Calculated properties

| crystal | space group | theory | result |
|---|---|---|---|
| IrZn<sub>4</sub> | I4/m | r²SCAN | resistivity times mean free path along worst axis 13.6 ×10⁻¹⁶ Ω m² |
| Rb<sub>2</sub>NpO<sub>2</sub>Cl<sub>4</sub> | C2/m | r2SCAN+U | sizes of spin moments (with spin-orbit coupling, Np) 0.74 μB; net spin moment (with spin-orbit coupling) 0.92 μB per formula unit |
| Sr2SbCl | I41/amd | r2SCAN+rVV10 | quadrupole coupling size (Sb) 29.0 MHz; highest NQR line (Sb) 8.69 MHz; field gradient Vzz (Cl) 0.35 ×10²¹ V/m²; field gradient's asymmetry (Cl) 0.00; quadrupole coupling size (Cl) 0.689 MHz; highest NQR line (Cl) 0.344 MHz |
| Lu<sub>3</sub>Ru<sub>2</sub>Pd | P4/mmm | r²SCAN | states at the Fermi level per eV per atom of its element (Lu 5d) 0.34; states at the Fermi level per eV per atom of its element (Lu 4f) 0.003; states at the Fermi level per eV per atom of its element (Ru 4d) 0.28; states at the Fermi level per eV per atom of its element (Pd 4d) 0.061 |